MnIr3Al2 (P4/mmm), Pb substituting for Al, 1 in 8
functional: r2SCAN
density of states within about 0.4 eV of the Fermi level: 0.263 states/eV per atom
net spin moment of the cell: 0.085 μB
largest spin moment on one atom: 4.062 μB

CuNi3Sn2Sb (Cm), neutral v_Cu defect, simulation box of 35 atoms
functional: PBEsol
density of states within about 0.4 eV of the Fermi level: 0.483 states/eV per atom

MgIrRhAl (F-43m), neutral v_Mg defect, simulation box of 32 atoms
functional: LDA
density of states within about 0.4 eV of the Fermi level: 0.465 states/eV per atom

Bi10Te3 (R-3m)
functional: r2SCAN
density of states within about 0.4 eV of the Fermi level: 0.148 states/eV per atom

Hf2TaRu (P4/mmm), Sc_Hf defect, site fraction 1/16
functional: r2SCAN+SOC
density of states within about 0.4 eV of the Fermi level: 0.796 states/eV per atom

NbMo3S4Se4 (Pmm2), Br substituting for S (next to 3 Mo), 1 in 16
functional: HSE06+D3(BJ)
density of states within about 0.4 eV of the Fermi level: 0.198 states/eV per atom

Pt5TlP (P4/mmm), neutral Tl_Pt defect (11-fold site), simulation box of 28 atoms
functional: HSE06
density of states within about 0.4 eV of the Fermi level: 0.256 states/eV per atom

TaW5Mo (Fmm2), vanadium-for-tungsten substitution (site 1 of 5), 20% V-doped
functional: HSEsol
density of states within about 0.4 eV of the Fermi level: 0.422 states/eV per atom